DFT results

When a neutral missing Ga atom (V_Ga) (5-fold site) in Ca2Ir4Ga3Sn in P-4m2 (30-atom host supercell, chemical potentials taken from the elemental phases) is calculated with HSE06 hybrid DFT (remark: doubtful: it includes the strain energy of another functional's geometry), the formation energy is 3.58 eV.